First-principles data

We ran AMSET without the carriers' screening of phonons (r2SCAN's bands fitted to HSE06's, with spin-orbit coupling) on Sn2SiS6 in C2/c and found that its p-type carrier mobility at 600 K computed with AMSET is 1 cm2/V·s, its (S²σ)_max for hole doping (AMSET, T = 600 K) is 1.8 μW/(cm K²), its AMSET-predicted Seebeck coefficient α at n_h = 10¹⁹ cm⁻³ and T = 600 K is 474 μV K⁻¹, its maximum p-type thermoelectric figure of merit at 600 K (assumed κ_L) is 0.10, its hole drift mobility along the second-best axis at T = 600 K from AMSET is 2 cm2/V·s and its hole POP scattering rate at 600 K (undoped crystal) is 504.8 per ps.

When ZnInAsSe in R3m is calculated with AMSET without the carriers' screening of phonons (r2SCAN's bands fitted to HSE06's, with spin-orbit coupling), the p-type carrier mobility at 600 K computed with AMSET is 53 cm2/V·s, the (S²σ)_max for hole doping (AMSET, T = 600 K) is 11.4 μW/(cm K²), the AMSET-predicted Seebeck coefficient α at n_h = 10¹⁹ cm⁻³ and T = 600 K is 303 μV K⁻¹, the maximum p-type thermoelectric figure of merit at 600 K (assumed κ_L) is 0.39, the hole drift mobility along the second-best axis at T = 600 K from AMSET is 75 cm2/V·s and the hole POP scattering rate at 600 K (undoped crystal) is 74.8 per ps.